Calculated properties

At the optB88-vdW//r2SCAN+rVV10 level, an inhibitor layer of 1,2,4-triazole (bound by triazole + OH* → C2H2N3* + H2O) on a-Al2O3 (7.2 OH/nm²) (1.11 nm² surface unit cell) (remark: r2SCAN+rVV10 missed its lab check on layers' densities and losses; one patch of a glass that a learned potential made; sensitive to the site; some protons have moved; the slab has a lower form) shows a reaction energy per added molecule from 0 to 0.9 per nm² of -0.60 eV and a reaction energy per added molecule from 0.9 to 1.8 per nm² of -0.55 eV.
According to transition-state theory on rev-vdW-DF2//r2SCAN+rVV10, dicarbonyl(methylcyclopentadienyl)(nitrosyl)molybdenum adsorbed on a full inhibitor layer of acetylacetone (enol) (bound by Hacac + NH2* → C5H7O2* + NH3; 3.4 per nm²), less one molecule per cell, on amorphous Si3N4 with 4.3 NH2 and 4.3 NH per nm² (1.16 nm² cell) (remark: not checked against measurements; one patch of a glass that a learned potential made; the slab has a lower form; with estimated vibrations) has an activation energy of non-dissociative desorption at 250 °C (Arrhenius) of 0.61 eV, a log10 of the molecular desorption rate constant in s⁻¹ at 150 °C of 10.6, a log10 of the molecular desorption rate constant in s⁻¹ at 250 °C of 12.0 and a log10 of the molecular desorption rate constant in s⁻¹ at 350 °C of 12.9.